Calculated properties

Formula	Case	Method	Remark	Result
α-cristobalite SiO₂(101) surface with 4.9 single silanol groups per nm²	Se atom (in C3H9ClSbSeSi; bonded to Si and Sb; accepting an H bond from O) of the adsorbed product of the step O-SbCl2* + Se(SiMe3)2 → O-SbCl(Se(SiMe3))* + SiMe3Cl (earlier: SbCl3 binds at O-H and loses Cl as HCl), at a coverage of 0.61/nm²	PBEsol ΔSCF on r²SCAN+rVV10 geometries	its lab check passed, but had no case like this; its calibration, in a metal, may not carry over; the product may have lower forms; less sure, as electrons probably drifted into a level that the hole pulls down	BE(Se 3d5/2) relative to E_vac of the surface prior to adsorption (single-line experimental calibration) 59.72 eV
clean Ir(111)	Se atom (bonded to 2 H, and to Ir of the surface) of intact adsorbed H2Se, at a coverage of 0.98/nm²	RPBE ΔSCF on r²SCAN+rVV10 geometries	its lab check passed, but had no case like this; its calibration, in a metal, may not carry over; at best metastable, as a reacted form is lower	binding energy of the Se 3d5/2 photoemission line (zero at the Fermi level, calibrated using one measured line) 55.99 eV